Computed values

At the PET-MAD-S 1.6 (machine-learned potential) level, tetragonal Zr2WGe2 (space group No. 127) shows a lowest optical phonon at the zone centre (negative if imaginary) of 87.15 cm⁻¹.
According to PET-OMat-S (machine-learned potential), Nb3V5Pt (space group Imm2) has a lowest optical phonon at the zone centre (negative if imaginary) of 100.9 cm⁻¹.
According to PET-OMAD-S (machine-learned potential), Mg4SnSe2Te3 (space group R3m) has a lowest optical phonon at the zone centre (negative if imaginary) of 46.37 cm⁻¹.
At the SevenNet-l3i5 (machine-learned potential) level, rhombohedral Al5Ga2P6As (space group No. 160) shows a lowest optical phonon at the zone centre (negative if imaginary) of 43.66 cm⁻¹.
At the MACE-MPA-0 (machine-learned potential) level, tetragonal Cd2Zn2SeTe3 (space group No. 115) shows a lowest optical phonon at the zone centre (negative if imaginary) of 29.44 cm⁻¹.
According to PBEsol, monoclinic CuAg (space group No. 11) has a lowest optical phonon at the zone centre (negative if imaginary) of 76.00 cm⁻¹.
At the SevenNet-0+D3(BJ) (machine-learned potential) level, hexagonal LiTaO2 (space group No. 194) shows a lowest optical phonon at the zone centre (negative if imaginary) of 41.20 cm⁻¹.
According to SevenNet-l3i5 (machine-learned potential), a nanosheet of titanium disulfide (biaxial in-plane strain ε = +3%) has a lowest optical phonon at the zone centre (negative if imaginary) of 127.6 cm⁻¹.
According to PET-OMat-S (machine-learned potential), hexagonal ScTiNi (space group No. 189) has a lowest optical phonon at the zone centre (negative if imaginary) of 97.80 cm⁻¹.
According to PET-OMAD-S+D3(BJ) (machine-learned potential), triclinic C38H40Cl6N6O2S2 (space group No. 2) (under 2 GPa) has a lowest optical phonon at the zone centre (negative if imaginary) of 35.76 cm⁻¹.
At the r2SCAN level, CeSi2 (space group I41/amd) shows a lowest optical phonon at the zone centre (negative if imaginary) of 109.4 cm⁻¹.
According to PBEsol, cubic Ba3GeO (space group No. 221) has a lowest optical phonon at the zone centre (negative if imaginary) of 20.30 cm⁻¹.
At the PET-OMat-S (machine-learned potential) level, orthorhombic BaCoBi2 (space group No. 63) shows a lowest optical phonon at the zone centre (negative if imaginary) of 23.40 cm⁻¹.
According to MACE-MPA-0 (machine-learned potential), trigonal Hg2Mg6S7Se (space group No. 156) has a lowest optical phonon at the zone centre (negative if imaginary) of 19.03 cm⁻¹.
At the PBEsol level, monoclinic Y4Co2Sn5 (space group No. 12) shows a lowest optical phonon at the zone centre (negative if imaginary) of 60.57 cm⁻¹.
At the SevenNet-l3i5 (machine-learned potential) level, FeCoPd2 (space group P3m1) shows a lowest optical phonon at the zone centre (negative if imaginary) of 39.69 cm⁻¹.